## cubic In2O3, Zn replacing In paired with N replacing O, charge +2, spin 1, on the In site with 6 O at a mean 2.19 Å, about C1 symmetry, nucleus: In with 5 O at 2.10 to 2.17 Å, 3.35 Å from the atom with the most spin
PBEsol on HSE06 geometries results
remark: the isotropic part lacks core polarization
A_iso(¹¹⁵In): 33.7 MHz
¹¹⁵In dipolar hyperfine coupling T (A∥ = A_iso + 2T): 3.62 MHz

## zinc-blende InP (space group F-43m), Au on In's site, charge +1, spin 3/2, about Td symmetry, nucleus: In with 4 P at 2.56 Å, 7.22 Å from the atom with the most spin, mean of 12 alike
r²SCAN on HSE06 geometries results
remark: the ground state is unsure; the isotropic part lacks core polarization; in a test radical the isotropic part was over 25% off the all-electron value
A_iso(¹¹⁵In): -6.00 MHz
¹¹⁵In dipolar hyperfine coupling T (A∥ = A_iso + 2T): -0.16 MHz